Calculated properties

chalcopyrite ZnSiP2 (I-42d, no. 122)
functional: HSE06
theoretical direct gap Eg^dir: 2.00 eV
experimental value: smallest direct gap = 2.96 eV (298 K)

BeNiF6 (P1)
functional: r2SCAN+rVV10
theoretical direct gap Eg^dir: 1.55 eV

SrS3 (P-421m)
functional: HSE06
theoretical direct gap Eg^dir: 2.57 eV

CoLiCs2H6 (P-3m1, no. 164)
functional: HSE06
theoretical direct gap Eg^dir: 4.45 eV